Simulation summary

Compound & System & Functional & d_min(Ru–Ru) [Å] & Upper end of the Ru–Ru bond-length range [Å] & Bond length between surface Ru and adsorbate N [Å] \\
\hline
adsorbate-free Ru(0001) & surface Ru atom (bonded to 9 Ru, and to N of the adsorbate; 0.1 Å above the adsorbate-free surface's top heavy atom) beside intact adsorbed NH3, at a coverage of 0.99/nm² & r2SCAN+rVV10 & 2.62 & 2.73 & 2.20 \\